Computed values

compound	symmetry	system	method	remark	result
MoReS4	C2/m	sheet, 5 layers	PBE+D3(BJ)	-	mean nearest-neighbour distance 2.386 Å; vertical distance between the top and bottom atoms 27.45 Å; mean interlayer distance 6.037 Å
ordered WS1.5Se0.5	Pm	nanosheet, 2-layer slab	r2SCAN+D3(BJ)	-	mean nearest-neighbour distance 2.424 Å; vertical distance between the top and bottom atoms 9.817 Å; mean interlayer distance 6.337 Å
CdHgTe3Zn	Imm2	(010) slab, 9.2 Å thick film	DFT (PBE)	-	mean nearest-neighbour distance 2.734 Å; distance between the top and bottom atomic planes of the slab 7.408 Å; shortest interatomic distance d_min 2.624 Å
As2Te3 (arsenic(III) telluride)	C2/m	nanosheet, 3-layer slab	PBE+D3(BJ)	-	mean nearest-neighbour distance 2.744 Å; vertical distance between the top and bottom atoms 20.25 Å; mean interlayer distance 7.016 Å
TiS2	I-42d	(110) surface, 9.6 Å film	DFT (PBEsol)	doubtful: the cells may differ in a second way, such as a distortion that only some of them made, so their differences needn't come from the stated change	mean nearest-neighbour distance 2.242 Å; distance between the top and bottom atomic planes of the slab 7.950 Å; shortest interatomic distance d_min 2.205 Å
As2Se3 (arsenic(III) selenide)	P21/c	nanosheet, 2-layer slab	PBE+D3(BJ)	-	mean nearest-neighbour distance 2.425 Å; vertical distance between the top and bottom atoms 8.048 Å; mean interlayer distance 4.885 Å
Fe (elemental iron)	Fm-3m	(111) slab, 5.9 Å thick film	DFT (PBEsol)	doubtful	mean nearest-neighbour distance 2.354 Å; distance between the top and bottom atomic planes of the slab 3.801 Å; shortest interatomic distance d_min 2.354 Å
Ge2S3Sn	P3m1	(11-20) slab, 3.8 Å thick film	DFT (PBEsol)	-	mean nearest-neighbour distance 2.475 Å; distance between the top and bottom atomic planes of the slab 2.291 Å; shortest interatomic distance d_min 2.443 Å
Sn	-	(111) film, about 8 Å thick, with Sb for the outermost Sn	DFT (PBEsol)	-	mean nearest-neighbour distance 3.300 Å; vertical distance between the top and bottom atoms 5.352 Å; minimum distance d_min from a substitution site to any atom in the rest of the slab 3.300 Å
S2Se2SnZr	Pm	nanosheet, 2-layer slab	PBE+D3(BJ)	-	mean nearest-neighbour distance 2.591 Å; vertical distance between the top and bottom atoms 9.198 Å; mean interlayer distance 5.971 Å
ordered Ge0.5Si0.5O2	Pmn21	(100) slab, 4.2 Å thick film	DFT (PBEsol)	-	mean nearest-neighbour distance 1.702 Å; distance between the top and bottom atomic planes of the slab 4.860 Å; shortest interatomic distance d_min 1.536 Å
AuPtTi2	P4/mmm	(110) slab, 4.0 Å thick film	DFT (PBEsol)	-	mean nearest-neighbour distance 2.626 Å; distance between the top and bottom atomic planes of the slab 1.967 Å; shortest interatomic distance d_min 2.594 Å